Simulation summary

formula & space group & method & remark & alloy formation enthalpy from the Cmmm parent compounds AlBiO₄ and AlSbO₄ [meV/atom] \\
\hline
orthorhombic Al₂BiSbO₈ & Immm & r²SCAN+D4 & doubtful: it includes the strain energy of another functional's geometry & 7.108 \\